Calculated properties

SrIrO4 in P21/c
functional: r²SCAN
maximum magnetic moment on an individual atom: 0.91 μB
magnetic polarization J: 0.00 T
lowest energy among non-FM spin configurations, referenced to FM: -142 meV per magnetic atom

FeRhO3 in #148
functional: r2SCAN+U
maximum magnetic moment on an individual atom: 3.87 μB
magnetic polarization J: 0.00 T
lowest energy among non-FM spin configurations, referenced to FM: -23 meV per magnetic atom

Bi2VTe5 in #2
functional: r2SCAN+rVV10
remark: the magnetic order is undecided
maximum magnetic moment on an individual atom: 1.74 μB
magnetic polarization J: 0.07 T
magnitude of the spin polarization at the Fermi level: 6 %
lowest energy among non-FM spin configurations, referenced to FM: 0.0 meV per magnetic atom

SrCuAsF7 in #2
functional: r²SCAN
maximum magnetic moment on an individual atom: 0.74 μB
magnetic polarization J: 0.00 T
lowest energy among non-FM spin configurations, referenced to FM: -1 meV per magnetic atom

NiIn3O6 in #148
functional: r2SCAN+U
remark: the magnetic order is undecided
maximum magnetic moment on an individual atom: 1.52 μB
magnetic polarization J: 0.10 T
magnitude of the spin polarization at the Fermi level: 100 %
lowest energy among non-FM spin configurations, referenced to FM: 0.0 meV per magnetic atom

Li2RhGeO6 in #34
functional: r²SCAN
maximum magnetic moment on an individual atom: 1.05 μB
magnetic polarization J: 0.00 T
lowest energy among non-FM spin configurations, referenced to FM: -57 meV per magnetic atom

Fe2RuPd in #225
functional: r²SCAN
maximum magnetic moment on an individual atom: 3.36 μB
magnetic polarization J: 0.00 T
magnitude of the spin polarization at the Fermi level: 0.00 %
lowest energy among non-FM spin configurations, referenced to FM: -110 meV per magnetic atom

Mo2FeCoIrPt3 in #99
functional: r²SCAN
remark: the magnetic order is undecided
maximum magnetic moment on an individual atom: 3.25 μB
magnetic polarization J: 0.00 T
magnitude of the spin polarization at the Fermi level: 0.00 %
lowest energy among non-FM spin configurations, referenced to FM: -10 meV per magnetic atom

Li2V(PO4)F2 in #62
functional: r2SCAN+U
remark: the magnetic order is undecided
maximum magnetic moment on an individual atom: 1.52 μB
magnetic polarization J: 0.23 T
lowest energy among non-FM spin configurations, referenced to FM: 0.0 meV per magnetic atom

La2Yb2Te5 in #11
functional: r2SCAN+rVV10
remark: the magnetic order is undecided
maximum magnetic moment on an individual atom: 0.10 μB
magnetic polarization J: 0.00 T
magnitude of the spin polarization at the Fermi level: 42 %
lowest energy among non-FM spin configurations, referenced to FM: 2 meV per magnetic atom

Ba3V2O7 in #139
functional: r2SCAN+U
maximum magnetic moment on an individual atom: 0.76 μB
magnetic polarization J: 0.00 T
lowest energy among non-FM spin configurations, referenced to FM: -51 meV per magnetic atom

Mn3AlAs3 in #156
functional: r2SCAN+rVV10
remark: the magnetic order is undecided
maximum magnetic moment on an individual atom: 4.12 μB
magnetic polarization J: 0.00 T
magnitude of the spin polarization at the Fermi level: 0.00 %
lowest energy among non-FM spin configurations, referenced to FM: -306 meV per magnetic atom

ordered inverse spinel Mg2VO4 in #91
functional: r²SCAN
remark: the magnetic order is undecided
maximum magnetic moment on an individual atom: 0.77 μB
magnetic polarization J: 0.16 T
lowest energy among non-FM spin configurations, referenced to FM: 1 meV per magnetic atom

CoPdSi in #189
functional: r²SCAN
remark: the magnetic order is undecided
maximum magnetic moment on an individual atom: 1.35 μB
magnetic polarization J: 0.00 T
magnitude of the spin polarization at the Fermi level: 0.00 %
lowest energy among non-FM spin configurations, referenced to FM: -3 meV per magnetic atom

CsMn2SbBr2 in P-42m
functional: r2SCAN+rVV10
remark: the magnetic order is undecided
maximum magnetic moment on an individual atom: 4.33 μB
magnetic polarization J: 0.05 T
magnitude of the spin polarization at the Fermi level: 78 %
lowest energy among non-FM spin configurations, referenced to FM: -224 meV per magnetic atom

Hf2VAu in I4/mmm
functional: r²SCAN
maximum magnetic moment on an individual atom: 2.10 μB
magnetic polarization J: 0.34 T
magnitude of the spin polarization at the Fermi level: 18 %
lowest energy among non-FM spin configurations, referenced to FM: 25 meV per magnetic atom